DFT results

PBE+D3 run on tetragonal KLaSn2O6 (space group P4/mmm), -2% uniaxial strain along [001] finished: average electron effective mass = 0.20 m₀